compound	symmetry	method	result
La1 Mg1 O6 Ru1 Sr1	Pc	r²SCAN	volume 12 Å³ per atom
As1 Cl1 Te1	Amm2	HSE06	theoretical least direct gap 1.88 eV